Q: What does r2SCAN+D4 give for AuCl in Ibam?
A: The net magnetization is 0.00 μB/atom.

Q: What does DFT-PBE give for Mg₂FeWO₆ in R3?
A: The net magnetization is 0.00 μB/atom.

Q: What does DFT-r2SCAN give for CoF2 in P-3m1?
A: The net magnetization is 0.50 μB/atom.

Q: What does DFT-r2SCAN give for MgNbF₆ in P-1?
A: The net magnetization is 0.12 μB/atom.

Task: estimate the r2SCAN+rVV10 result for Ba2SrSnN in R-3m.
Answer: net magnetization 0.00 μB/atom

Task: estimate the r2SCAN+D4 result for GeS2Br6F6 in P-3.
Answer: net magnetization 0.00 μB/atom

Task: estimate the DFT-r2SCAN result for ScNiSi in P-6m2.
Answer: net magnetization 0.00 μB/atom

Q: What does DFT-r2SCAN give for TaAs₂ (tantalum diarsenide) in C2/m?
A: The net magnetization is 0.00 μB/atom.

Task: estimate the r2SCAN+D4 result for Au₃Br₂ in Cmcm.
Answer: net magnetization 0.00 μB/atom

Task: estimate the r2SCAN+U result for FeOCl2 in P1.
Answer: net magnetization 0.00 μB/atom

Q: What does DFT-r2SCAN give for ZrRh₂Zn in Fm-3m?
A: The net magnetization is 0.00 μB/atom.

Q: What does r2SCAN+rVV10 give for Mg(ClO₄)₂ (magnesium perchlorate) in I-4m2?
A: The net magnetization is 0.00 μB/atom.